crystal, space group, theory, result
lithium barium fluoride (LiBaF3), No. 221, r²SCAN, Li–F nearest-neighbor distance 1.99 Å; Ba–F nearest-neighbor distance 2.82 Å
SrAu2SiSe4, No. 23, r²SCAN and r²SCAN+rVV10, optical permittivity ε_opt 6.89; ionic contribution to the dielectric constant 10.3; refractive index 2.62; birefringence 0.371; normal-incidence reflectivity from ε_∞ 0.201; high-frequency polarizability α_∞ 32.8 Å³ per formula unit